Simulation summary

compound & space group & method & result \\
\hline
SrCa5Se6 & C2/m, no. 12 & r2SCAN+rVV10 & formation energy from the elements -2.34 eV per atom \\
Hf2ZrNi4Ge4 & Immm, no. 71 & DFT (r2SCAN) & Fermi-level density of states g(EF) in the presence of SOC 0.27 per eV per atom \\
Mg2CuZn2 & Cmc21 & DFT (r2SCAN) & spectral reflectance R(λ) at 450 nm 75 %; spectral reflectance R(λ) at 550 nm 77 %; spectral reflectance R(λ) at 633 nm 78 %; spectral reflectance R(λ) at 650 nm 79 % \\
ordered YGa1.5Al0.5 & Cm, no. 8 & DFT (r2SCAN) & 3p-projected electron count per Al site in the occupied bands 2.1; EF-referenced center of mass of the occupied Al 3p partial DOS -3.09 eV \\
MnGaAlSe4 & I-4 & hybrid DFT (HSE06) & computed band gap 2.97 eV \\
Mg2Ni3As & P63/mmc & DFT (r2SCAN) & Ni 3d partial density of states at the Fermi level per eV per Ni atom 0.43; As 4s partial density of states at the Fermi level per eV per As atom 0.015; As 4p partial density of states at the Fermi level per eV per As atom 0.38 \\
ScZrCu & C2/m & DFT (r2SCAN) & formation energy from the elements -0.12 eV per atom \\
PbZr3O4F6 & Fm-3m, no. 225 & DFT (r2SCAN) & elastic constant C11 260 GPa; elastic constant C12 132 GPa; elastic constant C44 80.3 GPa \\
FePt3Sb8 & P2/m, no. 10 & DFT (r2SCAN) & avg. Bader vol. (Fe) 13.8 Å³; avg. Bader vol. (Pt) 22.9 Å³; avg. Bader vol. (Sb) 24.4 Å³ \\
Cu3AsS & P2_1/m, no. 11 & DFT (r2SCAN) & 3p-projected electron count per S site in the occupied bands 4.9; EF-referenced center of mass of the occupied S 3p partial DOS -4.04 eV \\
Li2ScNpTe4 & P2/m, no. 10 & r2SCAN+rVV10 & effective density of states at the valence band edge at room temperature 1.3e+19 cm⁻³; spacing between the uppermost valence band and the next one of like spin 0.03 eV; ΔE to VB top of opposite spin 0.87 eV \\
Rb2OsBr4Cl2 & C2/m, no. 12 & r2SCAN+rVV10 & energy above hull (E_hull) 31 meV per atom; cohesive energy (E_coh) 3.29 eV per atom; ρ 4.67 g/cm³; formation energy E_f calculated with spin–orbit coupling (SOC) -1.204 eV per atom \\
Cr3Fe3SiAs2 & P-62m, no. 189 & DFT (r2SCAN) & EFG tensor eigenvalue Vzz for Cr -2.77 ×10²¹ V/m²; asymmetry parameter η of the Cr EFG tensor 0.61; absolute value of the nuclear quadrupole coupling constant of chromium 10.0 MHz; highest NQR transition frequency for Cr 5.31 MHz; EFG tensor eigenvalue Vzz for Fe -3.36 ×10²¹ V/m²; asymmetry parameter η of the Fe EFG tensor 0.08 \\
La3AgIn12 & P4/mmm, no. 123 & DFT (r2SCAN) & bare intraband plasma frequency ħω_p 4.41 eV; minimum unscreened ħω_p over polarizations 3.44 eV; lowest-energy plasmon 11.66 eV; localized surface plasmon resonance quality factor −ε1/ε2 at 633 nm 0.90; solar absorptance of an opaque sample 26 %; T_lum (film thickness 10 nm) 19 % \\
ScMgAgAu & F-43m, no. 216 & DFT (r2SCAN) & CIE L* 76; CIELAB a* (+ red, − green) -1; b* coordinate in CIELAB colour space 9; CIELAB chroma C* 9 \\
Au12Zn3Al & P4/mmm, no. 123 & DFT (r2SCAN) & interband ε2 at 0.5 eV 53; interband ε2 at 0.75 eV 26; interband ε2 at 1 eV 13; interband ε2 at 1.25 eV 7.2; interband ε2 at 1.5 eV 4.7; interband ε2 at 2 eV 6.6 \\